First-principles data

We ran HISS on an interstitial H atom in monoclinic ZrO$_2$ (net magnetization 1 μB (q = 0), 0 μB (q = -1), metastable geometry for q = 0) (remark: one charge is never the lowest (negative U); such values missed their lab check) and found that its lattice relaxation energy in charge state 0, starting from the relaxed structure of charge state -1 is 1.80 eV and its lattice relaxation energy in charge state -1, starting from the relaxed structure of charge state 0 is 2.04 eV.

We ran r2SCAN+rVV10 on a freestanding (111)-oriented HfO$_2$ thin film 4 cation layers thick, cut from the ferroelectric orthorhombic Pca2_1 phase (spontaneous polarization along c, positive termination takes up 1 OH⁻ and negative termination 1 H⁺, both per 45 Å²) (remark: not checked against measurements) and found that its effective coordination number (ECoN) of cation layer 1 from the positive polar face is 6.1, its effective coordination number (ECoN) of cation layer 2 from the positive polar face is 6.8, its effective coordination number (ECoN) of cation layer 3 from the positive polar face is 6.8 and its effective coordination number (ECoN) of cation layer 4 from the positive polar face is 5.9.